First-principles data

## GaZn2CuSe4 (R3m), neutral Cu vacancy, 32-atom cell, from the pure elements
PET-OMAD-S (machine-learned potential) results
formation energy: 0.58 eV

## RhMn (Pm-3m)
r²SCAN results
density of states within about 0.4 eV of the Fermi level: 0.803 states/eV per atom
spin polarisation near the Fermi level: 62.63 %
largest spin moment on one atom: 3.768 μB
measured: RhMn (tetragonal CuAu (L1_0) type, P4/mmm): ordered moment 2.3 μB (for Mn, 77 K, neutron diffraction)

## Ti3NbC2N2 (Cmmm), neutral N-on-C antisite, 32-atom cell
r²SCAN results
density of states within about 0.4 eV of the Fermi level: 0.361 states/eV per atom

## Pt2Y7Se2 (Imm2), neutral Pt vacancy, 33-atom cell, from the pure elements
HSE06 results
remark: doubtful: it includes the strain energy of another functional's geometry
formation energy: 3.90 eV